DFT results

We ran r2SCAN meta-GGA on BiNa2SbSe4 (#5) and found that its density is 5.27 g/cm³, its energy above competing phases is 17 meV/atom and its cohesive energy is 2.93 eV/atom.

When Cs4Al2O4(O2) (C2) is calculated with r²SCAN0, the electronic permittivity is 2.67, the lowest optical vibration at Γ is 28 cm⁻¹ and the highest vibration at Γ, with the longitudinal shift is 963 cm⁻¹.

When InZnNS (#160) is calculated with r²SCAN+rVV10, the density is 5.46 g/cm³, the energy above competing phases is 43 meV/atom and the cohesive energy is 3.57 eV/atom.

We ran r2SCAN meta-GGA on delafossite AgAlO2 (R-3m) (temperature: 300, carriers: electrons, doping: 19) and found that its ratio of the best axis's peak power factor with electrons at 300 K by AMSET to the worst axis's at that doping is 3.6, its peak figure of merit with electrons at 300 K for an assumed lattice is 0.13, its electrons' deformation potential is 7.3 eV, its electronic permittivity, as AMSET was given it is 5.3, its static permittivity, as AMSET was given it is 10.0 and its polar phonon's effective energy is 58 meV.